Computed values

We ran PET-OMat-S (machine-learned potential) on hexagonal ThCo2H2 (space group P6/mmm, no. 191) and found that its average volume per atom is 11.3 Å³/atom.

We ran DFT-PBE on L12 SnPt3 (space group Pm-3m) and found that its density of states within about 0.2 eV of the Fermi energy is 0.295 states/eV per atom and its average vF is 2.994 10⁵ m/s.

We ran PET-MAD-S 1.6 (machine-learned potential) on orthorhombic Y2ScNb (space group Pmm2, no. 25) and found that its average volume per atom is 26.0 Å³/atom.

We ran PET-OMat-S (machine-learned potential) on tetragonal CoNiSn2 (space group P4/mmm, no. 123) and found that its c44 is 6.18 GPa, its Poisson's ratio (Hill) is 0.463, its polycrystalline longitudinal elastic wave velocity vl is 3.536 km/s, its aggregate shear-wave velocity VS is 0.933 km/s and its ΘD (elastic) is 125.9 K.